Calculated properties

We ran r2SCAN-D4//ωB97X-D3(BJ) on gaseous GeCl2I (name: dichloroiodogermyl radical) (remark: not checked against measurements) and found that its vertical IP is 9.05 eV, its adiabatic ionization potential is 8.23 eV and its AEA is 3.69 eV.
When a monolayer of GeS isostructural with SnS (+1% in-plane biaxial strain, relaxed starting from a polar phase) is calculated with PBEsol with spin-orbit coupling (remark: not checked against measurements), the valence band maximum relative to the vacuum above (at 0.75 of the way from Γ to X) is -4.759 eV and the CBM at 0.80 of Γ→Y vs. vacuum (top surface) is -3.382 eV.
When a Zn atom (with a share of the trapped electrons; neighbours O at 2.04, 2.11, 2.29 and 2.44 Å; nearest metal Ga at 2.44 Å; 5.19 Å from the defect) at an O vacancy holding one H (charge -1; as H on metal; the missing O was bonded to 2 Ga and 1 Zn; nearest metals Ga at 1.8 Å, Zn at 1.9 Å, Ga at 2.7 Å, Ga at 3.1 Å and Ga at 3.4 Å) in amorphous In-Ga-Zn-O (In:Ga:Zn = 1:1:4) is calculated with r2SCAN ΔSCF (remark: not checked against measurements; a learned potential made the glass; it may ionize in a larger cell; metals trap two of the electrons, and in HSE06 such forms are almost never as stable as charge +1; without the cell's charged background, about 0.2 eV higher per unit of positive charge), the XPS chemical shift ΔE$_{b}$ of the Zn 2p level relative to its mean in the defect-free film is -0.28 eV.
We ran r²SCAN on an O atom (bonded to 3 In; 3.33 Å from the defect) at an O vacancy holding one H (charge +1; as H on metal; the missing O was bonded to 3 In; nearest metals In at 1.8 Å, In at 2.2 Å, In at 2.3 Å, In at 3.2 Å and In at 3.6 Å) in amorphous In-Ga-Zn-O (In:Ga:Zn = 10:1:1) (remark: not checked against measurements; a learned potential made the glass; without the cell's charged background, about 0.2 eV higher per unit of positive charge; with the core hole its sign may differ) and found that its O 1s XPS binding energy shift (initial-state approximation) referenced to the mean of all O sites in the defect-free film is 0.15 eV and its change in the atom's initial-state O 1s binding energy on introducing the defect is 0.15 eV.
We ran transition-state theory on HSE06-D3(BJ)//r2SCAN+rVV10 on HfCl4 adsorbed on a full inhibitor layer of 1,2,4-triazole (bound by triazole + OH* → C2H2N3* + H2O; 3.4 per nm²) on OH-terminated amorphous SiO$_{2}$ (4.1 OH nm⁻²) (surface cell area 1.45 nm²) (remark: not checked against measurements; one patch of a glass that a learned potential made; the slab has a lower form; with estimated vibrations) and found that its k$_{B}$ T² d ln k$_{des}$/dT for molecular desorption at 250 °C is 1.56 eV, its 150 °C rate constant for desorption as the intact molecule, as log10(k/s⁻¹) is -0.6, its 250 °C rate constant for desorption as the intact molecule, as log10(k/s⁻¹) is 2.9 and its 350 °C rate constant for desorption as the intact molecule, as log10(k/s⁻¹) is 5.3.
We ran r2SCAN+rVV10 on the reaction C2H2(g) → C2H2* (addition to dangling bonds; one C atom bonds to each site) at neighbouring atoms of two dimers in one row (bare Si and bare Si) on clean Si(001) 2×1 (2.36 nm² supercell) (remark: this method missed its lab check on barriers; a barrierless path may exist; a higher saddle may lie on the way; a state with two lone dangling bonds may have a lower, spin-polarized form; other bonds change too; the saddle may be that of another motion) and found that its barrier height with respect to the start of the path is 0.67 eV, its transition state energy with respect to the isolated reactants is -0.59 eV and its E$_{a}$,rev is 2.38 eV.
We ran r2SCAN ΔSCF on r2SCAN+rVV10 geometries on a surface O atom (bonded to 3 Y; 0.5 Å below the surface's top heavy atom; one of 9 alike) of bixbyite-phase Y$_{2}$O$_{3}$ (111) surface after fluorination (3.1 × 10¹⁴ bridging F atoms/cm²) (remark: its lab check passed, but had no case like this) and found that its E$_{B}$(O 1s) (E$_{vac}$ = 0, calibrated to one experimental line) is 533.51 eV, its binding energy offset of the oxygen 1s photoemission peak from the substrate's own peak is -0.46 eV, its initial-state part of BE(O 1s) − BE(substrate O 1s) is -0.54 eV and its final-state contribution to the O 1s core-level shift relative to the substrate peak is 0.08 eV.
When a free-standing HfO$_{2}$ slab (parent phase: tetragonal P42/nmc, orientation: (112), cation layers: 8) (indexed with a = 3.6 Å, b = 3.6 Å, c = 5.2 Å, coverage of 3 HCl per 36 Å² on each surface) is calculated with r2SCAN+rVV10 (remark: not checked against measurements; it may have no barrier to the lower form; only metastable), the effective CN in cation plane 1, numbered from the surface inward and averaged over both faces is 7.2, the effective CN in cation plane 2, numbered from the surface inward and averaged over both faces is 6.2, the effective CN in cation plane 3, numbered from the surface inward and averaged over both faces is 7.5 and the effective CN in cation plane 4, numbered from the surface inward and averaged over both faces is 6.7.
We ran rev-vdW-DF2 on an adlayer of CH3O on Ni/Si-terminated NiSi(111) (1.16 nm² cell) and found that its work function Φ at 0.9 nm⁻² is 4.67 eV, its q$_{Bader}$ per adsorbate (average, 0.9 nm⁻²) is -0.81 e, its work function Φ at 2.6 nm⁻² is 4.26 eV, its q$_{Bader}$ per adsorbate (average, 2.6 nm⁻²) is -0.81 e, its work function Φ at 4.3 nm⁻² is 3.79 eV and its q$_{Bader}$ per adsorbate (average, 4.3 nm⁻²) is -0.83 e.
When the Si vacancy at the Lu-terminated LuSi(010) surface (CrB structure) (ideal surface with the energetically preferred termination) is calculated with PBEsol + transition-state theory with r2SCAN vibrations (remark: the same calculation in r2SCAN missed its lab check on pure metals' adatoms; uses lower magnetic states in which it wasn't relaxed; this ideal face wouldn't be stable in equilibrium), the log10 of the defect diffusivity perpendicular to [001] in cm²/s at 300 °C is -29.6, the decimal logarithm of the thickness-weighted surface mass diffusivity δD in cm³/s at 100 °C, across [001], in the stoichiometric crystal is -75.8, the decimal logarithm of the thickness-weighted surface mass diffusivity δD in cm³/s at 300 °C, across [001], in the stoichiometric crystal is -52.1 and the decimal logarithm of the thickness-weighted surface mass diffusivity δD in cm³/s at 400 °C, across [001], in the stoichiometric crystal is -45.6.
We ran r2SCAN + Landauer transport on N at the Σ3 (112)[1$\bar{1}$0] symmetric tilt grain boundary (coherent twin) in bcc Mo (interstitial solute, 8.22×10¹⁴ atoms/cm²) (remark: this method missed its lab check on pure metals' clean boundaries) and found that its solute-induced increase in specific grain boundary resistance is 0.438 fΩ m², its resistance–area product (RA) is 1.09 fΩ m², its mean electron reflection probability is 56.7 % and its area-normalized Landauer conductance is 0.5192 ×10¹⁵ S/m².
When gaseous Mo(dmae)2 (name: bis(2-dimethylaminoethoxo)molybdenum) is calculated with binary-encounter-Bethe (BEB) theory on Hartree-Fock orbitals with an ωB97M-V threshold (remark: not checked against measurements; Hartree-Fock's electronic state may differ from DFT's; a ground state's spin is unsure), the total electron-impact ionization cross section at 50 eV is 31.2 Å², the total electron-impact ionization cross section at 70 eV is 33.6 Å², the total electron-impact ionization cross section at 100 eV is 33.3 Å², the total electron-impact ionization cross section at 200 eV is 27.0 Å², the total electron-impact ionization cross section at 500 eV is 16.1 Å² and the total electron-impact ionization cross section at 1000 eV is 9.82 Å².
When randomly placed Si vacancies in NbSi2 in P6222 (5.8 per 100 lattice sites, or 9% of the Si sites) is calculated with PBEsol, the RMS atomic displacement from lattice sites is 0.06 angstrom and the largest principal strain against the perfect crystal at equal volume (in any cell, uncertain by up to 2 points) is 0.4 %.
When a slab model of the orthorhombic Pca21 Hf$_{0.5}$Zr$_{0.5}$O$_{2}$ (001) surface (free-standing, 2 cation layers) (polar c axis, layer-by-layer Hf/Zr ordering, coverage of 2 H$_{2}$O on each face with 1 H⁺ relocated from the positive to the negative face, both per 26 Å²) is calculated with PBEsol on r2SCAN+rVV10 geometries (remark: not checked against measurements; sensitive to the arrangement of H), the vacuum level difference between the polar faces (positive minus negative) is -0.18 eV.
When hydrogen interstitial (H_i) in amorphous In-Ga oxide with In:Ga = 1:1 (q = -1, H attached to an O that binds Ga at 1.89 Å, In at 2.30 Å and In at 2.46 Å, with the second-nearest O 2.09 Å from H) is calculated with r²SCAN (remark: a learned potential made the glass; this method's wavenumbers just missed their lab check), the harmonic O-H stretching frequency is 3503 cm-1, the O-H bond length is 0.980 angstrom and the H Bader charge is 0.62 e.
When the reaction Ti-O + NH3 → Ti-NH2 + H-O of one molecule with one Ti-O bond in amorphous TiO2 (at one 1.78 Å bond picked for a low transition state, with the attacked Ti bonded to 5 O, and the leaving O to 2 Ti at an angle of 131° to the bond) is calculated with r2SCAN+rVV10 (remark: this method missed its lab check on reaction energies; a learned potential made the glass; other bonds change too; the search is unsure in glasses with a metal; the attacked bond doesn't fully break), the energy of reaction from the separated gas molecule and glass, negative when energetically favored is -0.17 eV.
When splitting of Al(CH$_{3}$)$_{2}$Cl* into co-products Al(CH$_{3}$)Cl* and CH$_{3}$* on the (111) face of copper is calculated with rev-vdW-DF2, the breaking Al-C bond distance at the TS is 3.21 angstrom, the magnitude of the TS imaginary frequency with the slab atoms held fixed is 28 cm-1, the total net Bader charge of the adsorbed species in the TS geometry is 0.16 e and the change in forward activation energy on including zero-point energy is -0.03 eV.
When atomic carbon adsorbed as a layer on Si-terminated C54-TiSi$_{2}$(111) (supercell area of 1.36 nm²) is calculated with rev-vdW-DF2 (remark: the surface itself rearranges), the work function Φ at 5.1 nm⁻² is 4.80 eV, the q$_{Bader}$ per adsorbate (average, 5.1 nm⁻²) is -2.18 e, the work function Φ at 6.6 nm⁻² is 4.76 eV, the q$_{Bader}$ per adsorbate (average, 6.6 nm⁻²) is -2.20 e, the work function Φ at 10.3 nm⁻² is 4.64 eV and the q$_{Bader}$ per adsorbate (average, 10.3 nm⁻²) is -2.20 e.
We ran rev-vdW-DF2//r2SCAN+rVV10 on the etch step SF6(g) → 3 F (each on 1 Ru) + SF3 (near the surface, with no covalent bond to it), where the SF3 is held as a cation (SF6 breaking its S-F bond) on clean (0001) surface of ruthenium (1.01 nm² supercell) (remark: not checked against measurements) and found that its pre-reaction adsorption energy, negative for a bound state is -0.18 eV and its reaction energy from the separated reactants to the product is -2.80 eV.
When Zr on Al's site in AlSb in F-43m is calculated with r2SCAN+rVV10 with HSE06 band edges (remark: this method missed its lab check), the highest thermodynamically stable charge state is 1 e and the lowest stable defect charge state is -1 e.
We ran HSE06 on r2SCAN geometries on an O atom (bonded to 2 In, 1 Ga and 1 Zn; 3.95 Å from the defect) at interstitial H (charge -1; as H on metal; nearest metals Zn at 1.5 Å, Ga at 2.1 Å, In at 2.6 Å, In at 3.2 Å and Ga at 3.5 Å) in amorphous In-Ga-Zn oxide (In:Ga:Zn = 2:1:1) (remark: such values missed their lab check; a learned potential made the glass; usually not the lowest form at this charge; the sign means little, as η is near 1) and found that its ¹⁷O quadrupolar coupling constant C_Q is -0.95 MHz.
When an isolated system of one neutral vanadium atom and one neutral thallium atom (lowest-lying state found, central collision (b = 0), energy in the centre-of-mass frame) is calculated with scalar-relativistic ωB97M-V (remark: not checked against measurements; lacks spin-orbit coupling, which matters here), the closest-approach distance at 1 eV is 2.147 angstrom, the closest-approach distance at 3 eV is 1.978 angstrom, the closest-approach distance at 10 eV is 1.726 angstrom, the closest-approach distance at 30 eV is 1.453 angstrom and the closest-approach distance at 100 eV is 1.145 angstrom.
We ran RPBE on rescaled r2SCAN geometries on an isolated 0.78 nm thick (001) slab of WSi$_{2}$ in I4/mmm, no. 139 (6-atomic-layer slab, Si-terminated on both sides, unrelaxed spacing of 1.29 Å to the subsurface W layer) (remark: not checked against measurements) and found that its energy per atom relative to the bulk crystal at 0 K is 0.501 eV per atom and its excess energy per unit nominal surface area at 0 K is 2.29 J/m^2.
When the initial uptake of dichlorobis(cyclopentadienyl)hafnium after the inhibitor acetic acid (100 Pa; a full layer wherever it stays) on bare W(110) versus amorphous Si3N4 with 4.3 NH2 and 4.3 NH per nm² (precursor at 10 Pa) is calculated with transition-state theory on r2SCAN+rVV10 (no better than guessing on published processes) (remark: this method missed its lab check on sticking probabilities; first steps on ideal surfaces, not a film's selectivity; one patch of a glass that a learned potential made; the limits are for a further step that takes 1 s or no time; the reference surface relaxed to a lower form; the slab has a lower form; this approach missed its lab check on selectivity; uptake on Si3N4 is rough; uptake on W(110) may be too low), the lower limit of log10 r$_{uptake}$(W(110)) − log10 r$_{uptake}$(Si$_{3}$N$_{4}$) at 150 °C is -37.5, the lower limit of log10 r$_{uptake}$(W(110)) − log10 r$_{uptake}$(Si$_{3}$N$_{4}$) at 250 °C is -30.2, the lower limit of log10 r$_{uptake}$(W(110)) − log10 r$_{uptake}$(Si$_{3}$N$_{4}$) at 350 °C is -25.3, the upper limit of the common logarithm of the uptake rate on W(110) divided by that on Si$_{3}$N$_{4}$, 150 °C is -24.5, the upper limit of the common logarithm of the uptake rate on W(110) divided by that on Si$_{3}$N$_{4}$, 250 °C is -19.7 and the upper limit of the common logarithm of the uptake rate on W(110) divided by that on Si$_{3}$N$_{4}$, 350 °C is -16.4.
When a missing O atom neighboring a substitutional Sn impurity at the Ga site (v$_{\mathrm{O}}$–Sn$_{\mathrm{Ga}}$) in InGaZnO$_{4}$ in P2/m, no. 10 (no cation disorder, lowest-energy defect geometry at each charge) is calculated with DD-r2SCAN (remark: the pair may not be bound; its two charges lie on unlike sites or axes; not checked against measurements), the charge-state transition level (3+/+) referenced to the VBM is 1.55 eV, the shift per unit pressure of the (+3/+1) defect level measured from the valence band edge, E$_{T}$ − E$_{V}$ is -49 meV/GPa and the pressure coefficient of E$_{C}$ − ε(+3/+1) is 72 meV/GPa.
When an O atom (bonded to 1 In and 2 Ga; to 3 Ga without the defect; 2.89 Å from the defect) at an O vacancy holding one H (charge -1; as H on metal; the missing O was bonded to 1 In and 2 Ga; nearest metals Ga at 1.8 Å, Ga at 2.0 Å, Ga at 2.8 Å, In at 3.0 Å and Zn at 3.3 Å) in amorphous In-Ga-Zn-O (In:Ga:Zn = 1:3:2) is calculated with LAK on r2SCAN geometries (remark: such values missed their lab check; a learned potential made the glass; metals trap two of the electrons, and in HSE06 such forms are almost never as stable as charge +1; includes a lasting rearrangement of the glass), the ¹⁷O quadrupolar coupling constant C_Q is 4.19 MHz.
We ran HISS on interstitial H near the HfO$_{2}$/Si(001) interface (Δz = 3.7 Å into Si from interface 1 (top (001) face, Si against HfO$_{2}$), 2 Si bonded in the +1 state, 1 Si in the -1 state) (remark: one site in one model; shallow levels aren't counted; its depth differs with its charge) and found that its equilibrium trap charge state with E$_{F}$ at E$_{v}$ of Si is 1 e and its thermodynamically stable charge state for E$_{F}$ at the Si CBM is -1 e.
When the reaction Zn* + 2 F* + 2 SiCl4(g) → ZnCl2(g) + 2 SiFCl3(g) at the added Zn atom (originally bonded to 5 F) on ZnF$_{2}$(110) with one added ZnF$_{2}$ unit (1.65 nm² supercell) is calculated with HSE06-D3(BJ)//r2SCAN+rVV10 (remark: r2SCAN+rVV10 missed its lab check on which materials etch), the overall reaction energy per atom removed is -0.16 eV.
We ran optB88-vdW//rev-vdW-DF2 on splitting of chemisorbed CH$_{3}$ into adsorbed CH$_{2}$ and a hydrogen adatom on Si-terminated Mo$_{3}$Si(110) (remark: not checked against measurements) and found that its reaction energy with each species adsorbed separately is 0.71 eV.
When the surface reaction SiSiSi_ads → Si$_{2}$_ads + Si_ads on single-crystal Ir(211) is calculated with RPBE//rev-vdW-DF2 (remark: not checked against measurements; an adsorbate's atoms are at most weakly bonded to each other), the reaction energy with each species adsorbed separately is 0.54 eV.
When a substitutional W impurity at the Ga site (W$_{\mathrm{Ga}}$) in GaN (μ$_{tot}$(q = +3) = 0 μB, μ$_{tot}$(q = +2) = 1 μB) is calculated with DD-r2SCAN, the ΔQ (+3/+2) is 1.41 amu^½ Å and the ΔR$_{max}$ between charge states +3 and +2 is 0.08 angstrom.
When the reaction [C2H5O]* + Hf(NMe2)4 → NMe2* + [C2H5O]Hf(NMe2)3 (Hf(NMe2)4 = tetrakis(dimethylamido)hafnium) at a full inhibitor layer of ethanol (bound by EtOH → C2H5O* + ½ H2; 5.4 per nm²), less one molecule per cell, on clean cobalt (0001) surface (1.47 nm² supercell, gas pressure 10 Pa) is calculated with transition-state theory on optB88-vdW//r2SCAN+rVV10 (remark: not checked against measurements; an unconfirmed saddle; the reference layer relaxed to a lower form; with estimated vibrations), the log k (base 10, k in s⁻¹) for the surface reaction from the adsorbed state at 250 °C is -6.3.